Simulation summary

compound  symmetry  method  mean Bader atomic volume of potassium [Å3]  mean Bader atomic volume of uranium [Å3]  mean Bader atomic volume of chlorine [Å3]  mean Bader atomic volume of fluorine [Å3]
UK2Cl4F2  P-1  r²SCAN+U  22.1  18.6  33.5  17.5